Within r2SCAN+U, La4Cu2ZnMoO12 [C2/m] is found to have a number of electrons in occupied 5d states per La atom of 1.1, a lanthanum 5d band centre (filled states only, valence band top at zero) of -2.67 eV, a number of electrons in occupied 4f states per La atom of 0.2, a lanthanum 4f band centre (filled states only, valence band top at zero) of -1.47 eV, a number of electrons in occupied 3d states per Cu atom of 9.2 and a copper 3d band centre (filled states only, valence band top at zero) of -3.21 eV.